We ran DFT (PBEsol) on MnFePtNi (space group Pmmm) (shear strain of +6.75% between the [100] and [010] directions) and found that its density of states within about 0.4 eV of the Fermi level is 0.922 states/eV per atom, its largest spin moment on one atom is 3.001 μB, its energy relative to the unstrained cell is 27.64 meV/atom and its shear stress is 10.64 GPa.
When AgGaOSe (space group Pmm2) is calculated with MACE-MPA-0 (machine-learned potential) (remark: doubtful: it includes the strain energy of another functional's geometry), the energy of formation is -0.52 eV/atom.
When Y2NiSiO6 (space group P4/mmm) (at the lattice parameters of La2NiSiO6) is calculated with DFT (PBE), the mean distance to the nearest neighbour is 1.989 Å and the mean distance from the Y site to its 12 nearest neighbours is 2.715 Å.
We ran DFT (PBEsol) on FeSi-type RuSi (space group P213) (+0.75% biaxial strain in the (001) plane) (remark: without LO-TO splitting) and found that its top optical phonon is 443 cm-1.